Relaxed structures from a DFT study of interstitial O near the interface of amorphous HfO2 on monolayer WS2

They can include metastable forms and reference structures, such as a clean host or a free molecule. Learned potentials proposed many of the starting structures, and made any amorphous part.

A periodic cell (H8Hf46O97S32W16, charge -2), relaxed in HSE06+D3(BJ):
199
Lattice="12.6808 0 0 0 10.9819 0 0 0 19.6542" pbc="T T T"
S 1.498 1.565 1.533
S 4.65 1.571 1.55
S 7.813 1.565 1.529
S 11.004 1.566 1.532
S 6.235 4.301 1.535
S 9.42 4.285 1.529
S 12.595 4.293 1.527
S 1.501 7.045 1.519
S 7.814 7.05 1.514
S 11.005 7.035 1.494
S 4.648 7.07 1.547
S 3.087 9.813 1.528
S 9.418 9.82 1.513
S 12.605 9.806 1.491
S 3.077 4.309 1.557
S 6.238 9.826 1.56
W 9.41 6.136 3.05
W 11.018 8.877 3.031
W 12.591 0.638 3.071
W 3.069 0.652 3.097
W 6.239 0.662 3.102
W 9.408 0.654 3.072
W 1.489 3.388 3.098
W 4.659 3.396 3.102
W 7.827 3.393 3.078
W 11.008 3.392 3.087
W 3.078 6.144 3.096
W 6.241 6.143 3.076
W 12.591 6.133 3.063
W 1.494 8.881 3.058
W 4.659 8.89 3.094
W 7.83 8.881 3.064
S 10.994 1.547 4.628
S 1.47 1.552 4.638
S 7.831 1.572 4.64
S 6.253 4.32 4.634
S 9.414 4.321 4.62
S 12.585 4.319 4.637
S 1.484 7.058 4.626
S 4.672 7.06 4.638
S 7.836 7.055 4.615
S 10.989 7.053 4.581
S 3.06 9.793 4.635
S 6.256 9.797 4.642
S 9.434 9.775 4.578
S 12.591 9.777 4.595
S 4.65 1.568 4.658
S 3.076 4.314 4.653
H 9.087 10.264 6.739
H 9.567 3.456 7.067
H 11.234 7.368 7.055
O 3.55 6.581 7.254
O 2.515 1.954 7.384
O 12.206 2.541 7.439
O 12.139 7.482 7.354
O 11.886 10.584 7.363
O 9.15 10.949 7.406
H 6.308 5.37 7.469
O 6.796 6.197 7.592
Hf 10.832 1.213 7.727
O 1.59 4.671 7.67
O 9.326 2.873 7.799
O 5.305 3.892 7.75
O 4.239 9.699 7.767
O 1.865 9.615 8.009
O 10.971 5.082 8.089
Hf 3.566 4.798 8.199
O 5.05 1.023 8.305
Hf 2.986 0.329 8.366
O 7.574 9.075 8.367
Hf 1.12 2.806 8.548
Hf 0.078 5.766 8.535
Hf 12.628 9.181 8.484
Hf 3.318 7.965 8.608
Hf 6.392 2.551 8.704
Hf 5.901 10.139 8.776
O 1.351 7.363 9.075
Hf 7.17 7.176 9.219
O 7.375 0.778 9.323
O 0.992 1.009 9.401
Hf 9.67 4.475 9.437
O 9.039 6.428 9.373
O 5.321 8.125 9.394
O 10.605 8.867 9.405
Hf 9.038 10.11 9.44
O 10.42 0.701 9.582
O 7.685 3.924 9.668
O 3.721 6.016 9.7
O 3.026 3.318 9.773
O 0.313 4.196 9.896
O 12.07 6.596 10.295
O 3.146 0.167 10.376
O 0.431 9.519 10.429
O 5.692 2.629 10.574
O 10.753 3.152 10.629
O 5.772 10.361 10.733
O 8.358 8.543 10.809
O 6.527 6.109 10.862
Hf 10.146 7.371 10.912
O 3.093 8.228 10.873
Hf 0.921 7.684 11.224
Hf 1.058 0.305 11.283
O 10.229 5.38 11.311
O 8.684 10.923 11.334
Hf 4.563 6.649 11.406
Hf 6.744 1.014 11.462
Hf 10.104 1.529 11.488
Hf 3.666 2.832 11.62
Hf 6.862 4.228 11.64
Hf 12.138 4.704 11.684
O 8.163 2.475 11.823
Hf 4.043 9.918 11.804
O 4.781 4.586 11.983
O 1.283 5.675 11.975
O 11.572 8.141 12.14
O 11.906 0.668 12.205
O 1.836 1.999 12.19
O 5.472 8.248 12.248
O 4.754 1.176 12.42
O 2.124 10.182 12.581
Hf 8.131 9.315 12.756
O 8.239 4.783 13.041
O 9.135 7.427 12.985
O 1.363 7.903 13.133
O 7.105 0.072 13.242
O 3.624 6.713 13.243
O 12.334 3.483 13.275
O 9.836 1.663 13.472
O 6.291 3.138 13.457
O 9.857 9.797 13.504
O 3.022 3.69 13.567
O 12.026 6.072 13.691
O 4.649 10.008 13.687
Hf 1.76 6.062 13.988
Hf 10.95 7.896 14.037
Hf 11.137 0.281 14.203
Hf 1.328 2.53 14.156
Hf 8.356 2.964 14.193
O 5.935 6.018 14.151
Hf 4.959 7.953 14.281
Hf 7.955 6.301 14.412
Hf 5.591 0.647 14.462
Hf 4.812 4.28 14.492
O 7.143 8.429 14.481
Hf 1.555 9.385 14.478
O 12.184 9.503 14.582
O 1.662 0.446 14.769
O 0.892 4.441 15.239
Hf 11.462 4.724 15.184
O 9.921 6.182 15.151
O 3.328 8.78 15.215
O 12.363 1.686 15.35
O 4.594 2.217 15.258
O 7.359 1.672 15.45
O 10.03 3.279 15.443
O 1.193 7.403 15.435
O 7.716 4.514 15.479
O 3.321 5.553 15.483
O 10.093 0.46 15.854
O 9.877 8.68 15.929
O 5.574 10.308 16.007
O 2.167 2.477 16.155
O 5.218 7.714 16.355
O 11.884 6.376 16.548
O 7.797 6.88 16.517
O 5.261 4.346 16.581
Hf 7 8.81 16.662
Hf 1.193 0.629 16.805
O 1.511 9.569 16.807
Hf 11.114 2.015 17.024
Hf 3.828 9.365 17.043
O 11.771 3.967 17.125
Hf 10.089 7.056 17.127
Hf 4.139 2.29 17.197
Hf 1.156 3.888 17.261
Hf 7.146 4.991 17.314
Hf 0.736 7.607 17.302
O 8.008 10.444 17.265
Hf 7.642 1.477 17.414
Hf 3.718 5.845 17.394
Hf 10.168 10.118 17.412
O 11.963 0.081 17.469
O 3.211 0.427 17.492
O 1.554 5.792 17.871
O 3.004 7.745 17.921
O 5.761 1.548 18.033
O 11.534 8.38 17.98
O 0.468 2.151 18.059
O 7.804 3.359 18.082
O 3.185 3.888 18.073
O 9.64 1.24 18.197
O 9.098 5.598 18.267
O 8.9 8.434 18.332
O 5.641 9.081 18.337
O 5.588 5.985 18.503
H 9.469 4.779 18.602
H 5.709 6.891 18.811
H 5.89 9.836 18.877
H 8.761 8.185 19.245

A periodic cell (H8Hf46O97S32W16, charge +1, net moment 1 μB), relaxed in HSE06+D3(BJ):
199
Lattice="12.6808 0 0 0 10.9819 0 0 0 19.6542" pbc="T T T"
S 1.356 1.333 1.538
S 4.509 1.337 1.547
S 7.676 1.338 1.521
S 10.868 1.341 1.538
S 6.092 4.081 1.532
S 9.281 4.072 1.525
S 12.46 4.072 1.531
S 1.362 6.818 1.538
S 7.678 6.826 1.519
S 10.869 6.815 1.505
S 2.946 9.577 1.545
S 9.279 9.586 1.531
S 12.467 9.575 1.506
S 2.933 4.075 1.566
S 4.502 6.835 1.57
S 6.093 9.575 1.55
W 10.88 8.65 3.044
W 2.929 0.421 3.1
W 6.1 0.423 3.088
W 9.266 0.431 3.067
W 12.45 0.41 3.076
W 1.347 3.155 3.102
W 4.521 3.163 3.098
W 7.686 3.17 3.065
W 10.867 3.175 3.08
W 2.933 5.907 3.107
W 6.105 5.912 3.083
W 9.271 5.914 3.054
W 12.448 5.908 3.071
W 1.354 8.65 3.075
W 4.519 8.659 3.106
W 7.683 8.653 3.07
S 1.33 1.32 4.634
S 4.521 1.333 4.645
S 7.688 1.346 4.622
S 10.848 1.333 4.614
S 6.118 4.084 4.628
S 9.272 4.093 4.614
S 12.442 4.092 4.63
S 1.343 6.825 4.633
S 4.531 6.822 4.645
S 7.699 6.829 4.617
S 10.85 6.826 4.594
S 2.926 9.564 4.64
S 6.118 9.573 4.642
S 9.289 9.554 4.575
S 12.448 9.554 4.601
S 2.939 4.072 4.651
H 9.091 10.108 6.693
H 11.208 7.44 7.094
O 2.45 2.01 7.204
H 9.054 3.435 7.162
O 12.071 2.58 7.315
O 11.896 10.65 7.266
O 9.156 10.81 7.343
H 6.293 5.473 7.449
O 12.121 7.521 7.38
O 6.72 6.337 7.546
Hf 10.744 1.2 7.575
O 1.589 4.774 7.615
O 3.617 6.653 7.604
O 5.309 3.919 7.768
O 4.298 9.79 7.822
O 8.958 2.833 7.912
O 1.903 9.769 7.968
O 5.156 1.11 8.223
Hf 3.079 0.509 8.306
Hf 1.047 2.863 8.346
Hf 3.585 4.775 8.285
O 11.01 5.006 8.363
Hf 12.655 9.291 8.44
O 7.557 9 8.481
Hf 6.56 2.629 8.644
Hf 0.101 5.832 8.588
Hf 3.261 8.217 8.672
Hf 5.974 10.239 8.822
O 1.293 7.521 9.083
O 7.489 0.712 9.225
O 1.029 1.132 9.317
Hf 7.181 7.078 9.274
O 9.087 6.441 9.449
O 10.695 8.853 9.411
Hf 9.101 10.069 9.409
O 10.485 0.724 9.457
O 2.971 3.235 9.568
O 7.458 4.412 9.555
Hf 9.592 4.417 9.626
O 5.275 8.078 9.597
O 0.605 4.276 9.928
O 3.665 5.606 10.153
O 3.141 0.168 10.3
O 0.455 9.7 10.389
O 5.927 2.576 10.505
O 12.173 6.557 10.454
O 11.113 3.212 10.587
O 5.783 10.587 10.742
O 3.058 8.283 10.813
O 8.44 8.566 10.856
O 8.554 2.676 11.015
Hf 10.199 7.362 10.953
O 6.491 6.251 11.099
Hf 1.164 0.531 11.214
Hf 0.882 7.92 11.212
Hf 10.306 1.591 11.337
O 8.887 10.954 11.293
Hf 7.104 1.093 11.377
Hf 2.885 4.034 11.438
O 10.246 5.351 11.395
Hf 4.603 6.945 11.382
Hf 6.811 4.195 11.547
Hf 12.183 4.694 11.646
Hf 4.035 10.196 11.822
O 1.5 5.511 11.973
O 1.779 2.329 12.104
O 11.636 8.267 12.139
O 12.039 0.782 12.221
O 4.842 4.391 12.255
O 5.23 8.632 12.499
O 2.1 10.282 12.529
Hf 8.263 9.342 12.767
O 4.535 0.707 12.945
O 6.82 2.493 13.013
O 8.158 4.711 13.036
O 9.286 7.421 12.984
O 1.502 7.925 13.077
O 7.145 10.945 13.103
O 9.802 1.727 13.308
O 3.766 6.614 13.268
O 12.304 3.615 13.377
O 9.956 9.858 13.535
O 2.754 4.081 13.673
O 12.192 6.187 13.69
Hf 1.768 6.113 14.03
Hf 11.051 7.979 14.059
Hf 11.179 0.393 14.158
Hf 1.321 2.626 14.165
Hf 5.866 1.052 14.324
Hf 8.527 3.053 14.284
O 6.014 6.055 14.258
Hf 8.063 6.307 14.39
Hf 5.083 7.894 14.393
O 7.264 8.329 14.414
Hf 1.61 9.481 14.421
Hf 4.6 4.595 14.47
O 12.245 9.617 14.572
O 1.69 0.554 14.727
O 3.533 9.1 14.965
O 4.765 2.637 15.12
O 10.001 6.221 15.147
Hf 11.555 4.808 15.185
O 0.921 4.569 15.343
O 5.982 10.121 15.253
O 12.418 1.797 15.365
O 1.331 7.562 15.429
O 7.49 1.837 15.525
O 10.166 3.31 15.458
O 7.808 4.563 15.516
O 3.353 5.803 15.574
O 10.162 0.572 15.825
O 9.899 8.743 15.92
O 5.029 10.969 15.929
O 2.24 2.597 16.13
O 5.273 7.905 16.432
O 11.97 6.54 16.476
O 7.87 6.929 16.506
O 5.281 4.575 16.642
Hf 7.145 8.857 16.661
O 1.609 9.68 16.736
Hf 1.247 0.745 16.774
Hf 11.19 2.12 17.045
Hf 3.773 9.521 16.99
Hf 4.21 2.439 17.098
Hf 10.16 7.134 17.133
O 11.802 4.101 17.169
O 8.04 10.572 17.174
Hf 1.199 3.991 17.308
Hf 7.191 5.092 17.337
Hf 0.795 7.713 17.295
O 12.027 0.157 17.445
Hf 10.223 10.226 17.366
O 3.212 0.587 17.517
Hf 7.719 1.603 17.496
Hf 3.778 5.948 17.517
O 1.591 5.902 17.923
O 3.035 7.875 17.914
O 5.801 1.68 18.013
O 0.501 2.244 18.046
O 11.567 8.469 17.984
O 7.869 3.478 18.142
O 3.238 3.97 18.078
O 5.654 9.584 18.115
O 9.709 1.302 18.209
O 9.164 5.713 18.299
O 8.883 8.538 18.267
H 5.828 10.482 18.424
H 9.533 4.893 18.633
O 5.671 6.111 18.57
H 5.825 6.92 19.061
H 8.75 8.377 19.201

A periodic cell (H8Hf46O96S32W16), relaxed in r2SCAN+rVV10:
198
Lattice="12.6808 0 0 0 10.9819 0 0 0 19.6542" pbc="T T T"
S 1.432 1.386 1.53
S 4.577 1.39 1.532
S 7.747 1.384 1.496
S 10.948 1.389 1.524
S 6.161 4.127 1.508
S 9.361 4.111 1.502
S 12.537 4.117 1.516
S 1.438 6.873 1.515
S 4.569 6.894 1.544
S 7.75 6.874 1.486
S 10.946 6.86 1.473
S 3.019 9.636 1.523
S 6.166 9.633 1.53
S 9.359 9.644 1.502
S 12.547 9.63 1.485
S 3.005 4.128 1.552
W 9.345 5.959 3.039
W 10.957 8.697 3.03
W 3.004 0.473 3.104
W 6.173 0.476 3.087
W 9.34 0.48 3.063
W 12.526 0.458 3.081
W 1.424 3.209 3.109
W 4.596 3.216 3.099
W 7.76 3.217 3.058
W 10.943 3.22 3.085
W 3.01 5.963 3.105
W 6.178 5.965 3.067
W 12.527 5.957 3.065
W 1.432 8.703 3.071
W 4.595 8.715 3.099
W 7.76 8.702 3.055
S 7.76 1.397 4.636
S 10.915 1.374 4.642
S 6.194 4.142 4.637
S 9.341 4.143 4.625
S 4.614 6.878 4.649
S 7.772 6.878 4.617
S 10.918 6.873 4.591
S 9.364 9.596 4.577
S 12.522 9.595 4.615
S 1.403 1.369 4.658
S 4.595 1.386 4.667
S 3.019 4.132 4.676
S 12.515 4.146 4.653
S 1.419 6.877 4.65
S 3.002 9.615 4.661
S 6.196 9.621 4.654
H 9.008 10.066 6.707
H 11.227 7.452 6.995
H 8.963 3.335 7.141
O 2.507 1.934 7.298
O 3.571 6.601 7.339
O 11.933 10.598 7.348
O 12.088 2.516 7.399
H 6.288 5.343 7.423
O 12.116 7.49 7.371
O 9.153 10.746 7.373
Hf 10.752 1.121 7.59
O 1.595 4.682 7.611
O 6.658 6.235 7.553
O 5.306 3.816 7.775
O 4.28 9.699 7.843
O 8.876 2.766 7.925
O 1.914 9.695 8.094
Hf 3.582 4.788 8.212
O 5.156 1.017 8.254
O 10.93 4.94 8.257
Hf 3.088 0.426 8.371
Hf 1.059 2.801 8.403
Hf 0.042 5.754 8.507
O 7.582 8.893 8.454
Hf 12.659 9.198 8.503
Hf 6.549 2.535 8.637
Hf 3.282 8.033 8.624
Hf 5.975 10.097 8.815
O 1.305 7.407 9.083
O 7.457 0.62 9.268
Hf 7.149 6.965 9.271
O 1.069 1.069 9.392
O 9.066 6.38 9.439
O 10.668 8.814 9.447
Hf 9.062 10.006 9.43
O 10.436 0.659 9.48
O 7.406 4.344 9.572
Hf 9.571 4.363 9.566
O 5.333 8.063 9.553
O 3.103 3.25 9.678
O 0.493 4.212 9.843
O 3.673 5.94 9.822
O 12.052 6.526 10.304
O 3.281 0.504 10.456
O 5.786 2.458 10.532
O 11.03 3.138 10.529
O 0.437 9.604 10.452
O 5.752 10.458 10.746
O 3.087 8.419 10.791
O 8.389 8.495 10.87
O 8.444 2.595 10.994
Hf 10.17 7.302 10.953
O 6.423 6.148 11.123
Hf 0.878 7.719 11.232
Hf 1.04 0.408 11.27
Hf 10.22 1.555 11.331
Hf 4.539 6.913 11.297
O 8.807 10.894 11.348
Hf 7.019 0.978 11.436
Hf 3.722 2.557 11.405
O 10.229 5.283 11.384
Hf 6.874 4.118 11.594
Hf 12.197 4.652 11.569
Hf 4.025 10.123 11.867
O 1.228 5.758 11.953
O 11.972 0.759 12.22
O 1.882 2.109 12.21
O 11.63 8.134 12.156
O 4.914 4.037 12.324
O 5.172 8.564 12.538
O 2.142 10.318 12.565
O 4.627 0.937 12.722
Hf 8.216 9.26 12.78
O 6.916 2.388 13.044
O 9.232 7.377 13.025
O 8.191 4.676 13.059
O 3.729 6.459 13.107
O 1.552 7.974 13.08
O 7.002 10.797 13.173
O 9.785 1.728 13.319
O 12.357 3.631 13.334
O 9.907 9.842 13.525
O 2.699 4.078 13.741
O 12.162 6.238 13.863
Hf 1.698 6.082 13.958
Hf 11.005 7.957 14.096
Hf 11.131 0.383 14.19
Hf 1.316 2.638 14.172
O 6 5.934 14.172
Hf 8.533 3.042 14.319
Hf 5.888 0.964 14.437
Hf 4.547 4.498 14.412
Hf 8.015 6.302 14.437
Hf 4.929 7.68 14.372
O 7.138 8.316 14.424
Hf 1.58 9.477 14.445
O 12.211 9.614 14.554
O 1.7 0.565 14.729
O 3.55 9.143 14.858
O 4.699 2.502 15.095
O 9.955 6.21 15.209
Hf 11.54 4.832 15.278
O 12.4 1.788 15.369
O 0.908 4.603 15.405
O 1.303 7.552 15.426
O 7.458 1.806 15.537
O 10.166 3.297 15.501
O 7.787 4.543 15.54
O 3.474 5.993 15.456
O 5.668 10.399 15.668
O 10.116 0.571 15.841
O 9.872 8.741 15.915
O 2.224 2.621 16.161
O 5.226 7.85 16.387
O 7.793 6.947 16.508
O 5.237 4.502 16.581
O 11.938 6.521 16.587
Hf 7.047 8.923 16.574
O 1.615 9.697 16.686
Hf 1.255 0.747 16.759
Hf 3.876 9.555 16.875
Hf 11.19 2.105 17.079
Hf 4.202 2.498 17.098
O 11.789 4.086 17.243
Hf 10.114 7.148 17.17
O 8.034 10.555 17.177
O 3.315 0.563 17.339
Hf 7.153 5.081 17.347
Hf 0.797 7.75 17.289
O 12.026 0.148 17.419
Hf 1.195 4.004 17.356
Hf 10.21 10.206 17.399
Hf 7.706 1.573 17.523
Hf 3.769 6.031 17.45
O 3.049 7.952 17.833
O 5.768 1.614 17.941
O 1.628 5.952 17.886
O 11.542 8.525 17.97
O 0.519 2.221 18.066
O 3.231 4.029 18.067
O 5.627 9.488 18.149
O 9.703 1.291 18.233
O 7.802 3.455 18.159
O 9.107 5.685 18.268
O 8.876 8.54 18.287
O 5.63 6.108 18.52
H 5.823 10.358 18.529
H 9.488 4.894 18.669
H 5.801 6.923 19.009
H 8.72 8.373 19.221

A periodic cell (H16Hf92O193S64W32), relaxed in HSE06+D3(BJ):
397
Lattice="12.6809 10.9819 0 -12.6808 10.9819 0 0 0 19.6542" pbc="T T T"
S 1.324 1.372 1.534
S -3.425 4.103 1.528
S -0.252 4.107 1.527
S -1.841 6.848 1.497
S -5.031 6.861 1.512
S 1.332 6.859 1.519
S 7.652 6.866 1.514
S -9.765 9.622 1.53
S -6.617 9.617 1.538
S -3.432 9.625 1.521
S -0.243 9.619 1.495
S 2.92 9.623 1.528
S 6.067 9.619 1.546
S 9.249 9.628 1.536
S -8.203 12.359 1.535
S -5.032 12.357 1.513
S -1.838 12.364 1.537
S 1.328 12.356 1.534
S 4.481 12.36 1.542
S 7.649 12.355 1.524
S 10.84 12.36 1.545
S -6.616 15.1 1.524
S -3.424 15.091 1.523
S -0.249 15.093 1.528
S 6.064 15.096 1.532
S -1.84 17.835 1.504
S 1.331 17.843 1.525
S -0.245 20.601 1.504
S 2.902 4.114 1.551
S 4.474 6.879 1.554
S 2.904 15.096 1.559
S 4.472 17.859 1.557
W -1.829 8.687 3.034
W -1.829 19.67 3.046
W -0.257 0.448 3.081
W -1.841 3.211 3.089
W 1.32 3.197 3.098
W -3.438 5.949 3.054
W -0.257 5.947 3.064
W 2.904 5.948 3.092
W -6.607 5.95 3.079
W 6.075 5.951 3.075
W -8.191 8.703 3.095
W -5.028 8.69 3.062
W 1.328 8.692 3.061
W 4.49 8.702 3.096
W 7.653 8.69 3.071
W -9.78 11.444 3.093
W -6.611 11.445 3.08
W -3.443 11.45 3.064
W -0.256 11.43 3.074
W 2.901 11.443 3.095
W 6.07 11.444 3.091
W 9.237 11.45 3.077
W -8.189 14.185 3.09
W -5.023 14.188 3.062
W -1.841 14.195 3.084
W 1.32 14.179 3.101
W 4.491 14.185 3.098
W 7.658 14.187 3.071
W -3.438 16.932 3.055
W -0.257 16.93 3.069
W 2.904 16.931 3.097
W 1.328 19.675 3.067
S 1.307 1.361 4.638
S -3.439 4.132 4.622
S -0.26 4.136 4.635
S 2.914 4.119 4.647
S -5.013 6.868 4.614
S -1.857 6.865 4.589
S 1.319 6.868 4.626
S 4.498 6.863 4.638
S 7.666 6.864 4.617
S -9.783 9.607 4.638
S -6.594 9.612 4.637
S -3.422 9.587 4.569
S -0.256 9.587 4.595
S 2.895 9.604 4.636
S 6.084 9.609 4.644
S 9.258 9.586 4.582
S -1.862 12.349 4.619
S 1.303 12.34 4.637
S -8.19 12.356 4.642
S -5.025 12.364 4.621
S 4.488 12.355 4.649
S 7.654 12.365 4.633
S 10.821 12.35 4.629
S -6.595 15.105 4.624
S -3.44 15.111 4.618
S -0.263 15.117 4.635
S 6.085 15.108 4.631
S -1.857 17.845 4.597
S 4.499 17.848 4.64
S 1.319 17.851 4.632
S -0.254 20.571 4.604
S 2.911 15.102 4.653
H -3.626 10.111 6.678
H 9.028 10.106 6.695
H -1.421 7.432 6.964
H -1.407 18.428 6.983
H -3.666 14.408 7.149
H -3.685 3.409 7.165
O -10.227 13.007 7.241
O 2.471 13.016 7.238
O -0.8 10.66 7.267
O 11.884 10.653 7.296
O -0.625 13.562 7.343
O -0.645 2.575 7.357
H 6.271 5.454 7.439
O -0.553 7.515 7.367
O -3.538 10.789 7.352
O 9.136 10.781 7.368
O -0.54 18.507 7.389
H 6.288 16.427 7.466
O 1.571 4.763 7.634
O -5.974 6.311 7.582
O 6.709 6.311 7.555
O 3.608 6.625 7.649
Hf -1.961 12.185 7.551
Hf 10.713 12.17 7.569
O 1.59 15.756 7.637
O 3.623 17.618 7.655
O -8.389 9.789 7.838
O 4.288 9.796 7.839
O -7.382 14.883 7.798
O 5.312 14.877 7.812
O -3.744 13.815 7.909
O 8.92 13.802 7.928
O -10.785 9.771 7.99
O 1.889 9.778 7.971
O -7.527 12.085 8.245
Hf 3.566 4.74 8.301
Hf -9.605 11.496 8.322
Hf 3.075 11.502 8.328
O 5.152 12.078 8.266
Hf 1.038 13.848 8.35
Hf 3.588 15.735 8.308
Hf 1.021 2.853 8.364
O -1.7 5.011 8.363
Hf -0.045 9.289 8.414
O -1.675 15.987 8.365
Hf -0.034 20.273 8.45
O -5.131 8.984 8.497
O 7.543 8.982 8.503
Hf 0.079 5.824 8.585
Hf 3.233 8.225 8.65
Hf 0.097 16.813 8.59
Hf -9.43 8.22 8.679
Hf -6.117 13.601 8.65
Hf 6.564 13.583 8.676
Hf -6.71 10.229 8.829
Hf 5.958 10.218 8.859
O 1.269 7.524 9.077
O 1.289 18.497 9.101
O -5.194 11.679 9.236
O 1.02 1.118 9.333
Hf 7.184 7.048 9.27
Hf -5.506 7.064 9.293
O 7.475 11.662 9.265
O 1.04 12.113 9.315
O -1.989 8.839 9.414
Hf -3.581 10.058 9.406
Hf 9.082 10.056 9.426
O -2.217 11.711 9.443
O -3.59 17.417 9.45
O -1.992 19.83 9.436
O -3.605 6.428 9.466
O 10.444 11.7 9.463
O 2.945 3.214 9.602
Hf -3.095 4.406 9.631
O -7.406 8.078 9.614
O 5.275 8.077 9.586
O 2.964 14.211 9.602
O -5.214 15.386 9.566
Hf -3.084 15.391 9.623
O 7.456 15.371 9.589
O 0.544 4.261 9.907
O 0.583 15.252 9.926
O 3.684 5.551 10.184
O 3.687 16.557 10.193
O -9.538 11.149 10.319
O 3.147 11.163 10.332
O 0.427 9.717 10.365
O 0.449 20.671 10.405
O -0.501 6.55 10.469
O -6.74 13.542 10.517
O 5.925 13.526 10.542
O -0.506 17.529 10.466
O -1.594 3.195 10.607
O -1.574 14.186 10.595
O 3.043 8.287 10.775
O -6.898 10.574 10.752
O 5.766 10.571 10.789
O 3.053 19.265 10.813
O -4.241 8.55 10.867
O 8.435 8.543 10.874
Hf -2.481 7.348 10.958
O -4.129 13.645 11.021
O 8.534 13.625 11.044
Hf -2.481 18.337 10.959
O -6.2 6.23 11.122
O 6.477 6.226 11.093
Hf 0.862 7.954 11.192
Hf -11.518 11.5 11.224
Hf 1.159 11.516 11.205
Hf 0.878 18.896 11.222
Hf 4.6 6.967 11.319
O -3.791 10.937 11.296
O 8.856 10.928 11.332
Hf -2.379 12.558 11.332
Hf 10.29 12.551 11.344
O -2.434 5.341 11.397
Hf -5.573 12.056 11.386
Hf 7.083 12.051 11.44
O -2.435 16.326 11.397
Hf 4.603 17.945 11.377
Hf 2.938 3.989 11.479
Hf 2.915 15 11.468
Hf 6.817 15.144 11.574
Hf -5.848 15.157 11.565
Hf -0.497 15.663 11.649
Hf -0.496 4.675 11.652
Hf -8.641 10.202 11.844
Hf 4.018 10.189 11.866
O 1.505 5.416 11.982
O 1.503 16.456 11.992
O 1.792 2.297 12.127
O -1.05 8.268 12.144
O 1.781 13.299 12.113
O -1.048 19.233 12.149
O -0.648 0.769 12.222
O -0.649 11.755 12.215
O 4.877 4.275 12.298
O 4.861 15.29 12.304
O -7.459 8.628 12.523
O 5.211 8.605 12.496
O 2.054 10.238 12.497
O -10.577 10.267 12.542
Hf -4.42 9.311 12.776
Hf 8.263 9.314 12.783
O -3.391 7.394 12.993
O 1.507 7.882 13.046
O -8.125 11.689 12.962
O -5.828 13.446 13.034
O -3.407 18.395 13.012
O -4.515 4.681 13.053
O -5.531 10.915 13.11
O 4.523 11.614 13.056
O 6.835 13.421 13.054
O -4.501 15.681 13.053
O 1.516 18.887 13.082
O 3.76 6.555 13.175
O 7.117 10.884 13.19
O -2.877 12.696 13.31
O 9.801 12.682 13.321
O 3.775 17.564 13.251
O -0.374 3.588 13.387
O -0.376 14.586 13.384
O -2.731 9.836 13.541
O 9.956 9.842 13.543
O 2.776 4.038 13.702
O -0.493 6.158 13.669
O 2.767 15.035 13.697
O -0.483 17.158 13.71
Hf 1.778 6.076 14.004
Hf 1.78 17.076 14.04
Hf -1.632 7.948 14.067
Hf -1.625 18.949 14.078
Hf 1.328 2.599 14.175
O 6.029 5.999 14.208
Hf -1.507 11.355 14.15
Hf 11.184 11.358 14.164
Hf 1.318 13.596 14.16
O -6.667 6.007 14.277
Hf 5.029 7.783 14.348
Hf -6.783 12.004 14.347
Hf -4.137 14.03 14.301
Hf 8.525 13.999 14.296
Hf -4.616 6.276 14.405
Hf -7.599 7.847 14.405
O -5.422 8.287 14.412
O 7.189 8.343 14.415
Hf 1.594 9.451 14.394
Hf 5.878 11.896 14.45
Hf -4.621 17.294 14.417
Hf 1.62 20.444 14.433
Hf 4.629 4.532 14.469
Hf 4.62 15.511 14.484
O -0.443 9.593 14.565
O -0.419 20.589 14.559
O -10.973 11.518 14.739
O 1.689 11.525 14.679
O 3.544 9.108 14.855
O -9.138 9.071 14.973
O 4.78 13.516 15.143
O -7.896 13.577 15.15
Hf -1.115 4.784 15.181
O -2.679 6.185 15.15
Hf -1.118 15.782 15.209
O -2.673 17.193 15.162
O 0.939 4.56 15.341
O -6.684 10.087 15.263
O -0.25 1.776 15.369
O 1.345 7.542 15.391
O -0.25 12.75 15.361
O 0.929 15.538 15.353
O 1.328 18.525 15.434
O -2.505 3.287 15.466
O -4.877 4.524 15.528
O 3.41 5.848 15.504
O -5.172 12.808 15.543
O 7.515 12.774 15.547
O -2.495 14.272 15.469
O -4.852 15.55 15.528
O 3.385 16.772 15.569
O 5.698 10.31 15.666
O -2.509 11.529 15.821
O 10.181 11.534 15.834
O -2.782 8.709 15.914
O 9.975 8.729 15.906
O -7.635 10.939 15.935
O 2.249 2.583 16.135
O 2.255 13.571 16.124
O -0.698 6.547 16.439
O 5.232 7.823 16.384
O -7.403 7.876 16.439
O -4.806 6.898 16.513
O 7.851 6.97 16.502
O -0.701 17.48 16.515
Hf 7.049 8.921 16.603
O 5.276 15.488 16.639
O -7.38 15.571 16.611
Hf -5.529 8.828 16.682
O -11.057 9.665 16.737
O 1.633 9.671 16.661
Hf 1.272 11.701 16.724
Hf -11.42 11.715 16.785
Hf 3.877 9.509 16.866
Hf -8.896 9.502 16.997
Hf -1.475 2.108 17.053
Hf -2.504 7.107 17.135
Hf -1.468 13.066 17.051
Hf -8.463 13.404 17.119
Hf 4.226 13.434 17.105
Hf -2.508 18.115 17.146
O -0.86 4.098 17.163
O -4.632 10.548 17.174
O 8.074 10.527 17.18
O -0.86 15.041 17.186
Hf 1.223 3.992 17.308
Hf 0.824 7.725 17.261
O 3.329 11.515 17.309
Hf 1.209 14.947 17.318
Hf -5.477 16.087 17.347
Hf 0.81 18.676 17.31
Hf -5.481 5.052 17.352
Hf -2.444 10.198 17.362
Hf 10.255 10.198 17.378
O -0.63 11.105 17.417
Hf 3.812 5.988 17.468
O 12.051 11.132 17.455
O -9.454 11.554 17.522
Hf 7.738 12.537 17.513
Hf -4.948 12.569 17.518
Hf 3.777 16.915 17.524
O 3.052 7.916 17.822
O 1.629 5.922 17.875
O 5.793 12.546 17.928
O 1.611 16.862 17.919
O 3.039 18.838 17.911
O 0.517 2.244 18.042
O 3.261 3.99 18.041
O -1.101 8.456 17.962
O -6.87 12.645 18.017
O 0.541 13.175 18.03
O -1.061 19.446 17.974
O -7.017 9.556 18.115
O -4.812 14.451 18.127
O 3.236 14.941 18.092
O 5.628 9.49 18.154
O -2.952 12.255 18.204
O 9.727 12.271 18.207
O 7.821 14.41 18.169
O -3.51 5.658 18.265
O -3.781 8.51 18.264
O 8.989 8.54 18.296
O -3.517 16.68 18.275
H -6.839 10.442 18.453
H 5.8 10.378 18.491
O 5.673 6.106 18.554
O 5.67 17.031 18.554
H -3.134 4.884 18.689
H -3.157 15.874 18.651
H 5.83 6.868 19.114
H -6.855 6.748 19.191
H -3.908 8.402 19.208
H 8.895 8.402 19.238
